First-principles data

Calculations on an H atom (neighbours Zn at 1.73 Å (which has 3 O), Zn at 1.78 Å (4 O), Ga at 2.09 Å (4 O); nearest O at 2.53 and 2.53 Å) at an O vacancy holding one H (charge +1; as H on metal; the missing O was bonded to 1 Ga and 3 Zn; nearest metals Zn at 1.7 Å, Zn at 2.0 Å, Ga at 2.1 Å, Zn at 2.9 Å and Ga at 3.4 Å) in amorphous oxide of Ga and Zn in the atomic ratio 1:1 with LAK on r2SCAN geometries (remark: such values missed their lab check, which had only other elements; a learned potential made the glass) yield a quadrupole coupling C_Q of ²H of 0.048 MHz and a field-gradient asymmetry η of 0.81.
Calculations on an H atom (neighbours In at 1.87 Å (which has 5 O), In at 1.97 Å (5 O); nearest O at 2.55 and 2.71 Å) at an O vacancy holding one H (charge +1; as H on metal; the missing O was bonded to 2 In and 1 Ga; nearest metals In at 1.9 Å, In at 2.1 Å, Ga at 2.7 Å, Ga at 3.1 Å and Ga at 3.4 Å) in amorphous phase of In-Ga-Zn-O with 3:2:1 cation stoichiometry with LAK on r2SCAN geometries (remark: such values missed their lab check, which had only other elements; a learned potential made the glass) yield a quadrupole coupling C_Q of ²H of 0.063 MHz and a field-gradient asymmetry η of 0.18.
Calculations on an H atom (neighbours Zn at 1.77 Å (which has 3 O), Zn at 1.79 Å (3 O), Zn at 1.89 Å (3 O); nearest O at 2.66 and 2.83 Å) at an O vacancy holding one H (charge +1; as H on metal; the missing O was bonded to 4 Zn; nearest metals Zn at 1.9 Å, Zn at 1.9 Å, Zn at 2.1 Å, Zn at 2.6 Å and Zn at 3.2 Å) in amorphous oxide of In and Zn in the atomic ratio 1:5 with LAK on r2SCAN geometries (remark: such values missed their lab check, which had only other elements; a learned potential made the glass; the sign means little, as η is near 1) yield a quadrupole coupling C_Q of ²H of -0.034 MHz and a field-gradient asymmetry η of 0.97.
With HSE06 on r2SCAN geometries, we obtain for an H atom (of a hydroxyl; nearest O at 0.970 and 2.23 Å; its O has Zn at 1.95 Å (which has 4 O), Zn at 2.03 Å (5 O), In at 2.40 Å (5 O)) at interstitial H (charge -1; as a hydroxyl; nearest metals Zn at 2.5 Å, Zn at 2.5 Å, In at 2.7 Å, Ga at 2.7 Å and Zn at 3.2 Å) in amorphous phase of In-Ga-Zn-O with 2:1:3 cation stoichiometry (remark: such values missed their lab check, which had only other elements; a learned potential made the glass; it may ionize in a larger cell; metals trap two of the electrons, and in HSE06 such forms are almost never as stable as charge +1) a quadrupole coupling C_Q of ²H of 0.288 MHz and a field-gradient asymmetry η of 0.05.
Calculations on an H atom (of a hydroxyl; nearest O at 0.990 and 1.83 Å; its O has In at 2.16 Å (which has 6 O), In at 2.17 Å (5 O), In at 2.33 Å (5 O)) at interstitial H (charge +1; as a hydroxyl; nearest metals In at 2.6 Å, In at 2.6 Å, In at 2.7 Å, Zn at 2.8 Å and Zn at 2.9 Å) in amorphous In-Zn oxide (In:Zn = 2:1) with HSE06 on r2SCAN geometries (remark: such values missed their lab check, which had only other elements; a learned potential made the glass) yield a quadrupole coupling C_Q of ²H of 0.223 MHz and a field-gradient asymmetry η of 0.03.
Calculations on an H atom (neighbours In at 1.81 Å (which has 5 O), In at 1.92 Å (5 O); nearest O at 2.60 and 2.61 Å; H at 2.06 Å) at an O vacancy holding two H (charge 0; as two H on metals; the missing O was bonded to 4 In; nearest metals In at 2.2 Å, In at 2.2 Å, In at 2.2 Å, In at 2.4 Å and In at 3.7 Å) in amorphous oxide of In and Ga in the atomic ratio 3:1 with DFT-r2SCAN (remark: such values missed their lab check, which had only other elements; a learned potential made the glass) yield a quadrupole coupling C_Q of ²H of 0.055 MHz and a field-gradient asymmetry η of 0.51.